Computed values

compound & symmetry & method & formation energy per atom [eV per atom] \\
\hline
GaPtSe & P2$_{1}$/c, No. 14 & r2SCAN & -0.63 \\